DFT results

DFT-PBEsol predicts that Sc2TiTa2S [P4/nmm] has a density ρ of 7.94 g/cc, an energy relative to the most stable decomposition products of 112 meV atom⁻¹ and a DOS at E_F of 0.93 per eV per atom.